First-principles data

COOH* dissociation to CO2* + H* at the (10-15) surface of ruthenium | harmonic transition-state theory on r2SCAN+rVV10//rev-vdW-DF2 (remark: the same calculation in rev-vdW-DF2 missed its lab check on barriers) | log10 of the forward rate constant in s⁻¹ at 200 °C: 7.2 | log10 of the forward rate constant in s⁻¹ at 300 °C: 8.2 | log10 of the forward rate constant in s⁻¹ at 400 °C: 9.0 | log10(k_rev/s⁻¹) at 300 °C, per site at unit coverages: 0.6
the reaction MoCl5* → MoCl4* + Cl* on Mo(110) precovered with 10.7 Si per nm², 1.12 nm² cell | harmonic transition-state theory on RPBE//rev-vdW-DF2 (remark: an adsorbed state may be short-lived; it may split as it lands; no saddle, as the path falls straight to the products; may be too fast, as any rise to the separated fragments isn't counted) | log10 of the forward rate constant in s⁻¹ at 200 °C: 10.7 | log10 of the forward rate constant in s⁻¹ at 300 °C: 10.9 | log10 of the forward rate constant in s⁻¹ at 400 °C: 11.1